DFT results

DFT (r2SCAN) predicts that Co on an Al site at the Al-terminated θ-CuAl2(001)/Ta-terminated WC-type TaN(0001) coincidence interface (solute at its lowest-energy site, one per 1.08 nm², with TaN strained 0.1% and -3.7% to fit a 3:15 surface-cell match at 15° rotation) (remark: an idealized interface, with no sites tried inside the TaN; a lower, rearranged form isn't counted) has a r_min(Co–Al) measured from the solute of 2.41 Å, a r_min(Co–Cu) measured from the solute of 2.50 Å, a q_Bader of the Co solute of -1.44 e, a Hirshfeld magnetic moment on the Co solute atom of 1.10 μ_B and a Voronoi volume of the Co solute of 14.0 Å^3.

DFT (r2SCAN) gives Co_Al substitutional defect at the coincidence-site interface of Al3Sc(111) and Ta-terminated WC-structured TaN(0001) (solute at its lowest-energy site, one per 0.87 nm², with TaN strained -1.6% and -1.6% to fit a 1:4 surface-cell match at 0° rotation) (remark: an idealized interface, with no sites tried inside the TaN) a r_min(Co–Al) measured from the solute of 2.71 Å, a r_min(Co–Sc) measured from the solute of 2.85 Å, a Hirshfeld magnetic moment on the Co solute atom of 1.63 μ_B and a Voronoi volume of the Co solute of 16.3 Å^3.